First-principles data

## P6$_{3}$/mmc NbSe$_{2}$(0001) deposited on I222 Ag$_{2}$BaSnS$_{4}$(001)
r2SCAN+rVV10 with HSE06 band edges results
remark: this method failed a lab check: a barrier's change between two metals on one substrate
electron barrier: 1.14 eV
hole barrier: 0.179 eV

## HfSiS contact to monolayer SnSe$_{2}$
r2SCAN+rVV10 with HSE06 band edges results
remark: this method failed a lab check: a barrier's change between two contacts, against spectra
electron barrier: 0.206 eV
hole barrier: 1.23 eV

## I4/mmm SrGa$_{4}$(101) deposited on I-42d MgGeAs$_{2}$(110), lattice match 2
r2SCAN+rVV10 with HSE06 band edges results
remark: this method failed a lab check: a barrier's change between two metals on one substrate
electron barrier: 0.866 eV
hole barrier: 0.647 eV

## stack with a mixed oxide of germanium (75%) and tungsten (25%) between amorphous SiO$_{2}$ and amorphous HfO$_{2}$
r2SCAN meta-GGA results
remark: a learned potential made the glass
threshold shift: -0.107 V
added thickness: 3.20 Å
energy per cation from its crystalline oxide: 0.300 eV

## Pnma MoO3(100) on Pnma La2TiO5(001)
r2SCAN+rVV10 results
work of separation: 0.417 J/m²
shortest distance across: 2.46 Å
interface dipole: 1.41 eV

## Ta$_{0.8}$Ti$_{0.2}$O$_{2.4}$ deposited on 4H-SiC
r2SCAN with hybrid band edges results
remark: a learned potential made the glass
hole barrier: 2.11 eV

## P-62m Pd$_{2}$Si(11-21) deposited on Cmc2$_{1}$ Mg$_{2}$PN$_{3}$(100)
r2SCAN+rVV10 with HSE06 band edges results
remark: this method failed a lab check: a barrier's change between two metals on one substrate
electron barrier: 3.55 eV
hole barrier: 1.60 eV

## Fm-3m LiF(100) on top of P4/nmm BiOI(001)
r2SCAN+rVV10 results
work of separation: 0.216 J/m²
shortest distance across: 3.16 Å
interface dipole: 0.0518 eV